Calculated properties

With HSE06 hybrid DFT, we obtain for a Ge dangling bond (backed by two O and one Ge) near the interface of GeO2 on Ge(001) (model 2) (1.1 Å into the amorphous GeO2 from interface 1, total charge 0, reaction: Ge• + NH3 → Ge-NH2 + H) (remark: one path at one site in one model; the bonds that change differ from those named; the released atom ends up bonded, not free; a carrier stays in the bands, so the reacting atoms have another charge; not checked against measurements) a forward energy barrier of 1.54 eV, an Ea,rev of 1.05 eV and a ΔE_rxn of 0.49 eV.
With HSE06 hybrid DFT, we obtain for Al on Si's site next to C on Si's site in 4H-SiC (P63mc) (4H polytype, charge 0, spin 1/2, on the quasi-cubic site of Si and the quasi-cubic site of Si, about C1 symmetry, nucleus: C with 4 Si at 1.88 to 1.90 Å, 2.99 Å from the atom with the most spin) a ¹³C hyperfine tensor eigenvalue with the smallest absolute value of 0.31 MHz, a principal ¹³C hyperfine coupling constant of intermediate magnitude of 0.39 MHz, a largest-magnitude principal value of the ¹³C hyperfine tensor of 27.8 MHz and a core-polarization correction to the ¹³C Fermi-contact hyperfine coupling of -10.4 MHz.